Crystal; Symmetry; Functional; Remark; Result
MgPb4Se5; No. 160; DFT (PBEsol); -; hole eff. mass (directional harmonic avg.) 0.626 m_e
Sr3Sc2Ag2O5Se2; I4/mmm; r2SCAN+D3(BJ); -; hole eff. mass (directional harmonic avg.) 0.826 m_e
ordered KIn0.5Ga0.5S2; No. 82; HLE17; -; hole eff. mass (directional harmonic avg.) 1.159 m_e
Ca4ZnSe5; I-4m2; DFT (PBEsol); -; "hole eff. mass (directional harmonic avg.) 1.465 m_e; G_Hill 4.84 GPa; E_VRH 13.92 GPa; elastic modulus C11 52.54 GPa; elastic modulus C12 23.19 GPa"
CuZn2AlS4; No. 121; DFT (PBEsol); -; "hole eff. mass (directional harmonic avg.) 0.570 m_e; G_Hill 35.42 GPa; E_VRH 93.23 GPa; elastic modulus C11 112.9 GPa; elastic modulus C12 68.80 GPa"
ordered Sc0.5In0.25Al0.25N; No. 99; mBJ; -; hole eff. mass (directional harmonic avg.) 0.672 m_e
Rb2SeI4; No. 139; optB88-vdW; -; "hole eff. mass (directional harmonic avg.) 3.642 m_e; G_Hill 6.17 GPa; E_VRH 15.57 GPa; elastic modulus C11 24.32 GPa; elastic modulus C12 6.24 GPa"
Sc3Y2GaN6; P-6m2; OFR2; -; hole eff. mass (directional harmonic avg.) 0.353 m_e
RbKPdBr2Cl2; P2/m; vdW-DF2; doubtful; hole eff. mass (directional harmonic avg.) 2.969 m_e
LiInSe2 (lithium selenoindate); No. 115; PBEsol+SOC; -; hole eff. mass (directional harmonic avg.) 0.350 m_e
K2HgSiS2Se2; No. 5; r2SCAN meta-GGA; -; hole eff. mass (directional harmonic avg.) 1.109 m_e
Mg3TeS2; Cmc21; DFT (PBEsol); doubtful; hole eff. mass (directional harmonic avg.) 0.744 m_e